Calculated properties

compound, space group, system, method, remark, band gap (at r2SCAN's highest stress) [eV]
Si, "Fd-3m, no. 227", "constant hydrostatic P = −2 GPa, tension ∥ [111], other σ_ij relaxed, σ and ε referenced to the state under P alone", r²SCAN, on a coarse k-mesh that may miss the band edges, 0.00